First-principles data

[RPBE on r2SCAN geometries] Br-Si(100)(2×1) with one Si-Br bond on each dimer atom, one impact of a neutral 25 eV F atom, incident along the normal, on a line that passes 0.93 Å from Br 2.1 Å above the top and 0.70 Å from Si at the top, slab at 0 K (remark: not checked against measurements; a longer run might end differently; one trajectory, not a mean): permanent energy change from the F impact (relaxed slab with the F and any ejected species at rest, vs. untouched slab and free projectile) = -2.64 eV